Calculated properties

MS2 predicts that Ti2RhAl [P4/mmm] has a density of states within about 0.2 eV of the Fermi level of 0.992 states/eV per atom and a mean Fermi velocity of 3.048 10⁵ m/s.

PET-OMat-S (machine-learned potential) predicts that an isolated sheet of SnSe2 (+1.2% in-plane uniaxial strain perpendicular to the shortest lattice vector) has a lowest optical phonon at the zone centre (negative if imaginary) of 103.1 cm⁻¹.